hexagonal tantalum nitride (TaN) in P-6m2, No. 187, free-standing 1.3 nm thick (0001) film, 9 atomic layers thick, Ta-terminated top and bottom, top side covered with 6.7 ordered N adatoms per nm², current in the [1-100] direction at 300 K
functional: DFT (r2SCAN)
remark: not checked against measurements; a slightly lower magnetic state may exist
ballistic conductance per width: 6.85 G₀/nm
ballistic conductance per cross-sectional area: 0.409 ×10¹⁵ S/m²
ratio to the bulk's ballistic conductance per area: 11.4
ratio to the bulk's conductivity (at the same constant relaxation time): 9.57

adsorbate-free hexagonal La2O3(0001), O atom (bonded to C; O-C 1.15 Å) of intact adsorbed Mo(CO)6, coverage 0.83 × 10¹⁴ cm⁻²
functional: r2SCAN on r2SCAN+rVV10 geometries
remark: a bond of the surface opens
Bader charge of O (ground state): -1.15 e

chlorine adatom on Si-terminated CoSi2(111) bearing 9.9 preadsorbed chlorine atoms per square nanometre, A = 1.12 nm²
functional: optB88-vdW//rev-vdW-DF2
remark: the same calculation in rev-vdW-DF2 missed its lab check on clean surfaces; the surface itself rearranges; the layer rearranges into a lower form than its reference; the layer has a lower arrangement that the search missed; may include a further rebuilding of the surface
adsorption energy (negative if bound): -2.61 eV

clean Mo(110) single-crystal surface, ordered monolayer of the carboxylic acid C12H25NO2 (R-COOH → RCOO* + ½ H2, R = 11-aminoundecyl), 4.77 molecules per square nanometre, with 1 in the computational cell
functional: r2SCAN+rVV10 on rev-vdW-DF2 geometries
remark: not checked against measurements
work function of the uncoated surface: 4.76 eV

monoclinic HfO2 in P21/c, Sc on Hf's site next to interstitial H, in its lowest form at each charge
functional: HSEsol
remark: the supercell may bias an open shell's anisotropy; not checked against measurements
slope of the formation energy with tensile biaxial strain in the (001) plane (charge +1, Fermi level at the valence band top): -58 meV/%
slope of the formation energy with tensile strain under uniaxial stress along [100] (charge +1, Fermi level at the valence band top): -9 meV/%

a-Hf0.5Zr0.5O2/a-SiO2 interface with a nearby oxygen vacancy, 1.2 Å into the amorphous Hf0.5Zr0.5O2 from interface 1, total charge 0, reaction: the O vacancy + H2 → 2 H on its cations
functional: DFT (r2SCAN)
remark: one path at one site in one model; the H2 is bound to the site; not checked against measurements
reverse barrier: 1.90 eV

Ruddlesden-Popper Ba4Ti3O10, (001) film at 0% biaxial strain, space group Fmm2, the ideal Ruddlesden-Popper cell's axes a ≤ b
functional: DFT (PBEsol)
remark: not checked against measurements
lattice constant a: 3.999 Å
lattice constant b: 3.999 Å
lattice constant c: 29.002 Å
volume per formula unit: 231.85 Å³
mean bond angle at the anions that join octahedra: 174.5 degrees

the reaction CH3OH* → CH3O* + H* on Ru(0001) precovered with 5.9 CO per nm², 1.02 nm² cell
functional: RPBE//rev-vdW-DF2
activation barrier from the adsorbed reactant: 1.09 eV
reverse activation barrier from the separately adsorbed products: 1.29 eV
energy of the transition state less that on the clean surface, both relative to the gas: 0.31 eV

HfZrO4 in Pc, Ta on Hf's site next to Y on Zr's site, polar orthorhombic phase, Hf and Zr in alternate (001) planes, charge +1, spin 1/2, about C1 symmetry, nucleus: Hf with 7 O at 2.05 to 2.21 Å, 2.16 Å from the atom with the most spin
functional: DD-PBE0 on HSE06 geometries
remark: a lower, rearranged state exists; the isotropic part lacks core polarization
isotropic ¹⁷⁷Hf hyperfine coupling a: -19.7 MHz
axial ¹⁷⁷Hf hyperfine coupling b (A∥ = a + 2b): 0.65 MHz

a-GeS2, reaction S-S + H2 → S-H + H-S of one molecule with one S-S bond, at one 2.05 Å bond picked for a low transition state and as typical, with the attacked S bonded to 1 S and 1 Ge, and the leaving S to 1 S and 1 Ge at an angle of 100° to the bond
functional: r2SCAN on r2SCAN+rVV10 geometries
remark: not checked against measurements; a learned potential made the glass; includes a lasting rearrangement of the glass
energy of the molecule beside the bond before it reacts (relative to the free gas and the empty glass): 0.25 eV

O vacancy with 2 added H atoms near the amorphous La2O3/amorphous SiO2 interface, z = 1.8 Å into amorphous La2O3, with z = 0 at interface 1
functional: hybrid DFT (HSE06)
remark: one site in one model; the defect moves or rebonds away from this site; a lower structure may be missing; the passivant doesn't stay bonded at the defect; an unsure charge correction; its depth differs with its charge; not checked against measurements
binding energy (positive if bound) relative to 2 free H atoms (Fermi level at the VBM of amorphous La2O3): 10.66 eV
binding energy (positive if bound) relative to 2 free H atoms (Fermi level at mid-gap of amorphous La2O3): 5.94 eV

aluminum nitride (AlN), Zn_Al–H_i complex, spin state with total moment 0 μB for defect charge 0 and 1 μB for defect charge -1, metastable form of the defect at charge 0
functional: HISS
remark: one charge is never the lowest (negative U); one vibration describes it poorly; the carrier changes its orbital on the way; from an extrapolated curve; such barriers missed their lab check, and real ones can be far lower
classical capture barrier from the configuration-coordinate curves (electron capture at charge 0): 0.85 eV
Marcus capture barrier (electron capture at charge 0): 0.93 eV

indium phosphide (InP), Ca_In–Vac_In complex, lowest-energy structure on the migration pathway
functional: hybrid DFT (HSE06)
remark: the pair may not be bound; a rival form or path lies close; the same calculation in r2SCAN missed its lab check
lowest principal value of the elastic dipole (positive if it expands the crystal) (charge -4, Fermi level at the valence band top): -3.9 eV
middle principal value of the elastic dipole (positive if it expands the crystal) (charge -4, Fermi level at the valence band top): -2.0 eV
highest principal value of the elastic dipole (positive if it expands the crystal) (charge -4, Fermi level at the valence band top): -1.3 eV

formation of Mo(CO)5* and CO* from Mo(CO)6* on the Mo/N-terminated (001) facet of β-phase Mo2N
functional: r2SCAN+rVV10//rev-vdW-DF2
remark: the same calculation in rev-vdW-DF2 missed its lab check; only an estimate, as no saddle converged
activation barrier from the adsorbed reactant: 0.40 eV
energy of the transition state relative to the gas-phase reactant: -3.70 eV

hydroxylated Al2O3(0001) of the α phase, with 15.3 bridging OH groups per nm², reaction O-H* + O-W(NtBu)2(NMe2)* → (O)2W(NtBu)2* + HNMe2 (later ligand exchange; following O-H* + W(NtBu)2(NMe2)2 → O-W(NtBu)2(NMe2)* + HNMe2; the grafted W is bonded to one O and two OH of the surface), simulation cell of area 1.37 nm²
functional: RPBE//r2SCAN+rVV10
remark: not checked against measurements
reaction energy (to the separated products, at the best site found): -0.35 eV
reaction energy (to the adsorbed products, before desorption): 0.04 eV

interstitial H in amorphous In2O3 (in cells of 150 atoms), structure 5, 150 atoms per cell
functional: DFT (r2SCAN)
remark: a learned potential made the glass; the activation energy is too high, to judge by measurements on In-Ga-Zn oxides
long-range migration barrier from the deepest site (charge +1): 1.25 eV

tetragonal intermetallic CuAu in P4/mmm, No. 123, (100) surface plane, L1_0 ordered structure, 16.1-Å slab relaxed with 1×1 periodicity, cut through a 2.01 Å interplanar spacing, Cu and Au exposed on both sides
functional: DFT (r2SCAN)
work function: 4.88 eV

zinc telluride (ZnTe), P_Te–Vac_Zn complex, ground-state structure at each charge state q
functional: hybrid DFT (HSE06)
remark: the pair may not be bound; not checked against measurements
relaxation volume (charge -3, Fermi level at the valence band top): -29.8 Å³
relaxation volume (charge -3, Fermi level at the conduction band bottom): -82.3 Å³
slope of the formation energy with tensile biaxial strain in the (001) plane (charge -3, Fermi level at the valence band top): 82 meV/%
slope of the formation energy with tensile strain under uniaxial stress along [110] (charge -3, Fermi level at the valence band top, minimum over orientations): 37 meV/%
slope of the formation energy with tensile strain under uniaxial stress along [110] (charge -3, Fermi level at the valence band top, maximum over orientations): 44 meV/%

gas-phase silylation Ir(hfac)(CO)2 + Si2H6 → Ir(SiH3)(CO)2 + SiH3OC(CF3)(CHC(CF3)(O)), hfac: hexafluoroacetylacetonate
functional: transition-state theory with Eckart tunneling on r2SCAN-D4//ωB97X-D3(BJ)
remark: not checked against measurements
log10 of the rate constant in cm³ molecule⁻¹ s⁻¹ (100 °C, high-pressure limit): -25.0
log10 of the rate constant in cm³ molecule⁻¹ s⁻¹ (200 °C, high-pressure limit): -22.9
log10 of the rate constant in cm³ molecule⁻¹ s⁻¹ (300 °C, high-pressure limit): -21.5
log10 of the rate constant in cm³ molecule⁻¹ s⁻¹ (400 °C, high-pressure limit): -20.5

the second transition state in the aqueous cleavage of the Si-O bond of Si(OH)3-OHf(OH)3 (a cluster model of a silicate of Hf) by H3PO4, 3 further explicit waters, etchant at 1 mol/L, associative path; at this point: H transfer
functional: ωB97M-V/SMD//B3LYP-D4
Si-O Wiberg bond order (bond to the leaving group): 0.70
intrinsic atomic orbital charge on the central Si: 1.87 e
intrinsic atomic orbital charge on the leaving O: -0.93 e

GaAs(110) with one OH on each surface Ga atom and one H on each surface As atom, Cl atom (in Cl3Ti; bonded to Ti; accepting an H bond from O; one of 3 alike) of the adsorbed product of the step O-H* + TiCl4 → O-TiCl3* + HCl, coverage 0.74 × 10¹⁴ cm⁻²
functional: HSE06 ΔSCF on r2SCAN+rVV10 geometries
remark: not checked against measurements; the surface is metastable, as it has a lower form; the product may have lower forms
core-level Cl 2p3/2 binding-energy shift (relative to Cl bonded to Ti in gaseous TiCl4): -1.77 eV

α-cristobalite SiO2(101) surface with 4.9 OCH3 groups per nm², C atom (in CH3; bonded to 3 H, and to C of the surface) of reacted AlMe2Cl (split into CH3AlCl (on O) and C2H6 (with CH3 from the slab, with no bond to the surface)), coverage 0.61 × 10¹⁴ cm⁻²
functional: r2SCAN ΔSCF on r2SCAN+rVV10 geometries
remark: its lab check passed, but had no case like this; other products may be lower
core-level C 1s binding energy (from the vacuum level of the adsorbate-free surface, calibrated to one measured line): 289.00 eV

gaseous HCl, name: hydrogen chloride
functional: binary-encounter-Bethe (BEB) theory on Hartree-Fock orbitals with an ωB97M-V threshold
remark: this method missed its lab check
peak total electron-impact ionization cross section: 3.73 Å²

amorphous oxide of In and Ga in the atomic ratio 1:5, Ga atom (bonded to 5 O; 3.99 Å from the defect) at interstitial H (charge +1; as a hydroxyl; nearest metals Ga at 2.3 Å, In at 2.4 Å, Ga at 2.5 Å, In at 2.7 Å and Ga at 2.8 Å)
functional: HSE06 on r2SCAN geometries
remark: such values missed their lab check; a learned potential made the glass
quadrupole coupling C_Q of ⁷¹Ga: 29.7 MHz